Calculated properties

r²SCAN+rVV10 predicts that a slab model of the orthorhombic Pca21 Hf₀.₅Zr₀.₅O₂ (111) surface (free-standing, 5 cation layers) (P ∥ c, alternating Hf/Zr planes, 1 O_ads (peroxo) per face per 45 Å²) (remark: not checked against measurements) has an average Bader charge on the cations of cation plane 1, counting from the surface with positive polarization charge of 2.65 e, an average Bader charge on the cations of cation plane 2, counting from the surface with positive polarization charge of 2.67 e, an average Bader charge on the cations of cation plane 3, counting from the surface with positive polarization charge of 2.67 e, an average Bader charge on the cations of cation plane 4, counting from the surface with positive polarization charge of 2.68 e and an average Bader charge on the cations of cation plane 5, counting from the surface with positive polarization charge of 2.65 e. r²SCAN+rVV10 gives an unsupported 5-cation-layer ZrO₂ (111) slab cleaved from the monoclinic P21/c phase (1 H₂O adsorbed on each surface per 49 Å² cell) (remark: not checked against measurements) an avg. cation Bader charge, cation layer no. 1 from surface, avg. of both faces of 2.65 e, an avg. cation Bader charge, cation layer no. 2 from surface, avg. of both faces of 2.67 e and an avg. cation Bader charge, cation layer no. 3 from surface, avg. of both faces of 2.67 e. r²SCAN+rVV10 predicts that a free-standing (110) film of 3 cation layers cut from tetragonal (P42/nmc) HfO2 (indexed on a 3.6 × 3.6 × 5.2 Å cell, bare) (remark: not checked against measurements; the film left that phase as it relaxed, and what it became depends on the search) has an avg. cation Bader charge, cation layer no. 1 from surface, avg. of both faces of 2.58 e and an avg. cation Bader charge, cation layer no. 2 from surface, avg. of both faces of 2.63 e.